Calculated properties

wurtzite magnesium sulphide (P63mc)
functional: LDA
isotropic shear modulus μ (Hill approximation): 19.54 GPa
VRH-averaged elastic modulus E: 52.75 GPa
c11: 87.24 GPa
c12: 49.99 GPa
c13: 41.93 GPa

Cd3SSeTe (P3m1), +3% biaxial strain in the (0001) plane, other dimensions held
functional: PBEsol0
theoretical Eg^dir: 1.159 eV

NbTaCSi (R3m), pressurized to 10 GPa
functional: PET-OMAD-S (machine-learned potential)
average volume per atom: 13.2 Å³ per atom

ordered Cd0.5Zn0.5Se0.5Te0.5 (R3m), in the HgZnSeTe lattice
functional: LDA
theoretical band gap Eg: 0.00 eV

ordered Ge0.125Si0.875 (R3m)
functional: r2SCAN
remark: without LO-TO splitting
highest-frequency Γ mode without LO–TO splitting: 510 cm⁻¹

ordered In2CTe0.5Se0.5 (R3m)
functional: r2SCAN+D3(BJ)
average volume per atom: 23.3 Å³ per atom

hafnium ruthenium nickel silicide (HfRu2NiSi4) (Pm)
functional: r2SCAN
formation energy from the elements: -0.46 eV atom⁻¹

ordered In0.5Al0.5N (P3m1)
functional: PBE
average volume per atom: 13.3 Å³ per atom